Calculated properties

ScZnIn [P31m], Mg substituting for Zn (next to 3 In and 6 Sc), 1 in 9 by DFT (r2SCAN) → energy of substitution 0.6 eV
rutile-type silicon dioxide, As_Si, 1 in 8 by DFT (LDA) → energy of substitution 7.0 eV
WGeSi [Fmm2, No. 42], Ga_Si (site 2 of 3), 1 in 12 by DFT-PBEsol (remark: doubtful: it relaxed to a cell whose proportions differ from the given one's by over 8%) → energy of substitution 0.4 eV
Ti5In2 [C2/m, No. 12], Tl_In, 1 in 8 by DFT (r2SCAN) → energy of substitution 0.6 eV
Hf5TiC3N3 [P3m1], O substituting for C (site 1 of 3), 1 in 9 by hybrid DFT (HSE06) → energy of substitution -3.4 eV
ramsdellite-type titania, Mn_Ti, 1 in 16 by DFT (r2SCAN) → energy of substitution 4.0 eV
BaFeO3 [Pm-3m], Y substituting for Ba, 1 in 7 by DFT-PBEsol → energy of substitution -2.3 eV
Nb3GaC2 [P63/mmc], Sc substituting for Nb (3-fold site), 1 in 24 by TM (remark: doubtful: it includes the strain energy of another functional's geometry) → energy of substitution -0.2 eV
In6P2As3Sb [P3m1, No. 156], Sn_P (site 1 of 2), 1 in 6 by DFT (r2SCAN) (remark: doubtful) → energy of substitution 0.7 eV
kawazulite (Bi2Te2Se), Mg_Bi, 1 in 14 by r2SCAN+D3(BJ) → energy of substitution -0.9 eV
YNi3AuB [P-31m, No. 162], Ga_B, 1 in 6 by DFT-PBEsol → energy of substitution 1.7 eV
chalcopyrite cadmium germanium arsenide, Si_As, 1 in 16 by hybrid DFT (HSE06) (remark: doubtful: it includes the strain energy of another functional's geometry) → energy of substitution 1.7 eV
In6GaAs6Sb [Cm, No. 8], Te_As (site 2 of 6), 1 in 18 by vdW-DF3-opt1 (remark: doubtful) → energy of substitution 0.0 eV
YCuTe2 [P2/m, No. 10], As_Te (next to 2 Cu), 1 in 16 by PET-MAD-S 1.6+D3(BJ) (machine-learned potential) → energy of substitution 0.6 eV
Ga7AlTe4Se4 [P3m1, No. 156], Ge_Ga (site 5 of 7), 1 in 21 by HSE06+D3(BJ) (remark: doubtful: it includes the strain energy of another functional's geometry) → energy of substitution 1.5 eV
SrPd3CuB [P6/mmm, No. 191], Fe_Pd, 1 in 18 by hybrid DFT (HSE06) (remark: doubtful: it includes the strain energy of another functional's geometry) → energy of substitution 1.7 eV
VTa4NbC6 [P3m1, No. 156], Ti_V, 1 in 4 by MACE-MPA-0 (machine-learned potential) → energy of substitution -1.5 eV
AgNiTe2 [R-3m, No. 166], Co_Ag, 1 in 7 by DFT (LDA) (remark: doubtful: it includes the strain energy of another functional's geometry) → energy of substitution 0.8 eV
LiAgCl2 [I-42d], S substituting for Cl, 1 in 16 by DFT (LDA) (remark: doubtful: it includes the strain energy of another functional's geometry) → energy of substitution 2.2 eV
TiZnIn2 [P4/mmm, No. 123], Li_Zn, 1 in 8 by DFT-PBEsol → energy of substitution -0.6 eV
tetragonal yttrium dicarbide [I4/mmm, No. 139], F_C, 1 in 16 by r2SCAN+SOC (remark: doubtful: it includes the strain energy of another functional's geometry) → energy of substitution -2.3 eV
Au3Cu2Ge [P4/mmm, No. 123], Pb_Ge, 1 in 4 by r2SCAN+SOC → energy of substitution 0.0 eV
CaPt3B [P-6m2, No. 187], C_B, 1 in 6 by PET-OMAD-S (machine-learned potential) → energy of substitution 2.7 eV
LaYSbO2 [I4mm], N substituting for O, 1 in 10 by DFT (r2SCAN) → energy of substitution 4.6 eV